Calculated properties

r²SCAN predicts that PdSb2 (Pnnm, no. 58) (under uniaxial strain of -1.2% in the [010] direction) has a distance from Sb to its farthest first-shell neighbor of 2.866 Å and a mean lateral strain ε_lat of 0.352 %.

r²SCAN predicts that ScK2SbTe3S (Pm, no. 6) (under uniaxial strain of +2.4% in the [001] direction) has a distance from Sb to its farthest first-shell neighbor of 3.207 Å and a mean lateral strain ε_lat of -0.549 %.

r²SCAN predicts that BiSbO3 (Pna2_1, no. 33) (under uniaxial strain of +3% in the [100] direction) has a distance from Sb to its farthest first-shell neighbor of 2.019 Å and a mean lateral strain ε_lat of -0.828 %.

r²SCAN predicts that In4AsSb3 (Pmm2, no. 25) (under biaxial strain of -1% in the (001) plane) has a distance from Sb to its farthest first-shell neighbor of 2.842 Å and a lattice strain perpendicular to the (001) planes of 1.057 %.

HSE predicts that AlIn4P3Sb2 (Imm2, no. 44) (pressure: 4 GPa) has a distance from Sb to its farthest first-shell neighbor of 2.723 Å and a volume change of -5.638 %.

HSE predicts that CdSr2Sb2 (Cmc2_1, no. 36) (under uniaxial strain of +0.5% in the [001] direction) has a distance from Sb to its farthest first-shell neighbor of 3.443 Å and a mean lateral strain ε_lat of -0.117 %.

r²SCAN gives Ga3AlP2Sb2 (C2, no. 5) (under biaxial strain of -2% in the (100) plane) a distance from Sb to its farthest first-shell neighbor of 2.629 Å and a lattice strain perpendicular to the (100) planes of 1.771 %.

r²SCAN gives In4Sb3P (Cm, no. 8) (under uniaxial strain of +1% in the [001] direction) a distance from Sb to its farthest first-shell neighbor of 2.872 Å and a mean lateral strain ε_lat of -0.270 %.

r2SCAN+D3(BJ) predicts that stibnite Sb2S3 (under biaxial strain of +3% in the (001) plane) has a distance from Sb to its farthest first-shell neighbor of 2.868 Å and a lattice strain perpendicular to the (001) planes of -2.278 %.

r²SCAN predicts that BeCaBaSb2 (Cmc2_1, no. 36) (under biaxial strain of -1.6% in the (100) plane) has a distance from Sb to its farthest first-shell neighbor of 2.681 Å and a lattice strain perpendicular to the (100) planes of 1.107 %.

r²SCAN predicts that GaIn4Sb5 (Imm2, no. 44) (under biaxial strain of +2.4% in the (001) plane) has a distance from Sb to its farthest first-shell neighbor of 2.865 Å and a lattice strain perpendicular to the (001) planes of -2.469 %.

r²SCAN predicts that GaBAsSb (Pmm2) has a distance from Sb to its farthest first-shell neighbor of 2.562 Å.